At the DFT (r2SCAN) level, Pd2Au3Ag in C2/m (+0.5% isotropic strain within the (001) plane) shows a lattice constant a of 4.996 Å, a lattice constant b of 8.679 Å, a lattice constant c of 4.898 Å, a density of 15.13 g/cm³, a mean distance to the nearest neighbour of 2.841 Å and a shortest distance from Au to its first shell of neighbours of 2.837 Å.

At the rev-vdW-DF2 level, CdSnTe2 in P4mm shows a density of states within about 0.2 eV of the Fermi level of 0.426 states/eV per atom.